Computed values

Calculations on the etch step (*Ge)(*Si)(*SiH)GeH + HCl(g) → (*Si)(*SiH)GeHCl + *GeH (HCl breaking the Ge-Ge back bond) on Si0.5Ge0.5(100)-(2×1), with one H on each dimer atom (at the Ge that starts bonded to H at 1.54, Si at 2.40, Si at 2.46 and Ge at 2.44 Å, whose 2.44 Å bond breaks, 1.22 nm² cell) with HSE06-D3(BJ)//r2SCAN+rVV10 (remark: not checked against measurements; one random arrangement of the alloy) yield an adsorption energy before reaction (negative if bound) of -0.25 eV and a reaction energy (from the separated reactants to the product) of 0.27 eV. With B3LYP-D4/C-PCM, we obtain for intermediate 1 for H$_3$O⁺-assisted hydrolytic cleavage of the Si-N bond of Si(NH$_2$)$_2$(OH)-NHSiH$_3$ (Si₃N₄ model cluster) in aqueous solution (6 further explicit waters, etchant at 1 mol/L, associative path; at this point: adduct) a Si-N distance (bond to the leaving group) of 1.728 Å. Calculations on the reaction O-ZrCl3* + H2O → O-ZrCl2(OH)* + HCl (co-reactant's ligand exchange; following O-H* + ZrCl4 → O-ZrCl3* + HCl; the grafted Zr is bonded to one O and two OH of the surface) on hydroxylated hexagonal La2O3(0001), with 10.0 OH per nm² (1.20 nm² cell) with transition-state theory on RPBE//r2SCAN+rVV10 (remark: r2SCAN+rVV10 missed its lab check on barriers; the barrier may be largely the molecule's release from another site) yield a log10 of the rate of crossing the barrier in s⁻¹ (from the gas at 1 Torr, per free site, 200 °C) of -2.6, a log10 of the rate of crossing the barrier in s⁻¹ (from the gas at 1 Torr, per free site, 300 °C) of -1.6, a log10 of the rate of crossing the barrier in s⁻¹ (from the gas at 1 Torr, per free site, 400 °C) of -0.8, a log10 of the rate constant of crossing the barrier in s⁻¹ (from the adsorbed state, 100 °C) of 2.1, a log10 of the rate constant of crossing the barrier in s⁻¹ (from the adsorbed state, 200 °C) of 4.7 and a log10 of the rate constant of crossing the barrier in s⁻¹ (from the adsorbed state, 300 °C) of 6.3. Calculations on a vanadium atom occupying a Si lattice site in tungsten disilicide [I4/mmm] with optB86b-vdW on r2SCAN geometries (remark: not checked against measurements; may not be converged with the cell's size) yield a solution energy (against bulk V and bulk Si) of 1.79 eV. Calculations on the ($\mathrm{V_{As}}$ + $\mathrm{Be_{Ga}}$) complex in zinc-blende gallium arsenide [F$\bar{4}$3m] (charge +2, C3v symmetry, local vibrational mode: the highest of 2, 2-fold degenerate) with r²SCAN yield a share of the mode's kinetic energy (on the defect's Be) of 0.93, a share of the mode's kinetic energy (on an As 2.21 Å from the defect's Be, the highest in share of 3 such) of 0.02, a share of the mode's kinetic energy (on an As 2.21 Å from the defect's Be, the 2nd highest in share of 3 such) of 0.02 and a share of the mode's kinetic energy (on an As 2.21 Å from the defect's Be, the 3rd highest in share of 3 such) of 0.02. Calculations on S-doped BAs (F-43m, 5.7×10²⁰ cm⁻³, 1.56% of As sites substituted) (periodic charge-neutral doping, pristine r2SCAN lattice constants, SOC not included) with LAK on r2SCAN geometries (remark: not checked against measurements) yield a dopant scattering potential for electrons (rms matrix element times cell volume, between states 0.66 Å⁻¹ apart and 0.01 eV from the band edge) of 25 eV Å³. Calculations on cyclo[C(CH$_2$CH$_3$)CH(O)CHCHCH]_ads → cyclo[C(CHCH$_3$)CH(O)CHCHCH]_ads + H_ads at the rhodium (100) surface with harmonic transition-state theory on rev-vdW-DF2 (remark: this method missed its lab check on barriers) yield a log10 of the forward rate constant in s⁻¹ (200 °C) of 9.3, a log10 of the forward rate constant in s⁻¹ (300 °C) of 10.0, a log10 of the forward rate constant in s⁻¹ (400 °C) of 10.4 and a log10 of the backward rate constant in s⁻¹ (300 °C, per site at unit coverages) of 7.3. With ωB97M-V/C-PCM//B3LYP-D4, we obtain for the aqueous cleavage of the Si-O bond of Si-OH at a corner of the cage Si4O6, whose other corners bear H (a cluster model of SiO2) by HF2⁻ (3 added explicit waters, c(etchant) = 1 mol/L, associative path instead of the lowest path located) (remark: this method missed its lab check) a Gibbs energy barrier at 25 °C (largest rise from the reactants or any minimum reached first) of 43.4 kJ/mol. With r2SCAN+rVV10, we obtain for the reaction NH2* → NH* + H* (decomposition of an adsorbed fragment; the group's H moves to a surface Ge atom that is two bonds from its site, and its N atom bonds to a surface Ge atom that is bonded to its site) at neighbouring atoms of two dimers in one row (Ge-NH2 and Ge-H) on (001)-(2×1) surface of Ge, clean away from the reaction site (A = 2.56 nm² per surface cell) (remark: this method missed its lab check on barriers; a spin crossing wasn't calculated; a state with two lone dangling bonds may have a lower, spin-polarized form; its electronic state is in doubt; may be too high, as neighbouring dimers tilt alike at a saddle) a reverse barrier of 1.13 eV. With DD-r2SCAN, we obtain for the ($\mathrm{Ge_{Al}}$ + $\mathrm{Cl_{O}}$) complex in corundum (alumina) (minimum-energy configuration at every charge state) (remark: the supercell may bias an open shell's anisotropy; not checked against measurements) a slope of the formation energy with tensile biaxial strain in the (001) plane (charge -1, Fermi level at the valence band top) of -862 meV/%, a slope of the formation energy with tensile strain under uniaxial stress along [100] (charge -1, Fermi level at the valence band top, minimum over orientations) of -344 meV/% and a slope of the formation energy with tensile strain under uniaxial stress along [100] (charge -1, Fermi level at the valence band top, maximum over orientations) of -262 meV/%. Calculations on a Ga atom (bonded to 5 O; to 4 O without the defect; 2.27 Å from the defect) at interstitial H (charge -1; as a hydroxyl; nearest metals Ga at 2.3 Å, Zn at 2.4 Å, Ga at 2.6 Å, Ga at 3.1 Å and Zn at 3.2 Å) in amorphous GaZnO_x (Ga/Zn = 5/1) with r²SCAN (remark: not checked against measurements; a learned potential made the glass; metals trap two of the electrons; without the cell's charged background, about 0.2 eV higher per unit of positive charge; with the core hole its sign may differ) yield an initial-state Ga 1s binding-energy shift (relative to its element's mean in the defect-free film) of 0.32 eV and an initial-state Ga 1s binding-energy shift (relative to the same atom without the defect) of 0.11 eV. With HSEsol, we obtain for the ($\mathrm{H_{i}}$ + $\mathrm{Y_{Hf}}$) complex in monoclinic hafnium oxide [P2$_1$/c] (minimum-energy configuration at every charge state) (remark: the supercell may bias an open shell's anisotropy; not checked against measurements) a lowest principal value of the elastic dipole (positive if it expands the crystal) (charge +1, Fermi level at the valence band top) of 3.9 eV, a middle principal value of the elastic dipole (positive if it expands the crystal) (charge +1, Fermi level at the valence band top) of 10.0 eV and a highest principal value of the elastic dipole (positive if it expands the crystal) (charge +1, Fermi level at the valence band top) of 12.8 eV. With r²SCAN, we obtain for the ($\mathrm{Zr_{Al}}$ + $\mathrm{Si_{Al}}$) complex in wurtzite aluminum nitride [P6$_3$mc] (charge 0, C1 symmetry, atom: the defect's Si, with 4 N as neighbours) an on-site force constant (stiffest axis, with all other atoms held) of 37.9 eV/Å², an on-site force constant (middle axis, with all other atoms held) of 30.4 eV/Å² and an on-site force constant (softest axis, with all other atoms held) of 28.0 eV/Å². With rev-vdW-DF2, we obtain for the band of the antisymmetric C-H stretch of CH3 bonded to Si (4 modes per cell) at the reacting site after the step SiMe3* → SiMe2* + Me* (earlier: SiMe3(NMe2) dissociates at its bond to NMe2) on bare Ir(111) (1.0 nm² cell) (remark: such values missed their lab check in r2SCAN+rVV10; the product may have lower forms) a harmonic wavenumber (intensity-weighted mean) of 2979 cm-1. With rev-vdW-DF2 on r2SCAN+rVV10 geometries, we obtain for the reaction In-O + HF → In-F + H-O of one molecule with one In-O bond in amorphous InGaZnO4 (at one 2.12 Å bond picked for a low transition state, with the attacked In bonded to 6 O, and the leaving O to 1 Zn and 2 In at angles of 116° and 138° to the bond) (remark: the same calculation in r2SCAN+rVV10 missed its lab check on reaction energies; a learned potential made the glass; other bonds change too; the search is unsure in glasses with a metal; the molecule falls apart with no barrier; the attacked bond doesn't fully break) a reaction energy (from the free gas and the empty glass, negative if favourable) of -0.72 eV. With rev-vdW-DF2, we obtain for the band of the C-H stretch of CH3 bonded to N (the lower in wavenumber of 2 such; one mode per cell) at the reacting site after the step La-O-H* + Hf(NMe2)4 → La-O-Hf(NMe2)3* + HNMe2 (earlier: LaCp3 binds at O-H and loses Cp as CpH, then H2O replaces the grafted group's Cp with OH, releasing CpH (twice)) on α-cristobalite SiO2(101) with 4.9 single silanols per nm² (1.6 nm² cell) (remark: other bonds also changed, which the equation doesn't show; the product may have lower forms) a mean length of the stretching bonds of 1.114 Å.